Simulation summary

According to DFT (r2SCAN), the (11-20) surface of Ga3InP3Sb (#156) (film thickness 8.1 Å) has a CBM depth below vacuum of 3.8 eV. At the DFT (LDA) level, In2ZnPdIr2Ti2Hf (#38) shows a density of states N(E) averaged over approximately EF ± 0.4 eV of 0.565 states/eV per atom. According to DFT (PBEsol), a Zn-on-Cu substitution in CuAgYLa (#99) (on 1 of 8 sublattice sites) has a substitutional energy of -0.3 eV. At the r2SCAN+SOC level, a neutral vacancy on the La sublattice (14-fold site) in La3GeN (#12) (30 atoms per supercell) shows a density of states N(E) averaged over approximately EF ± 0.4 eV of 0.667 states/eV per atom.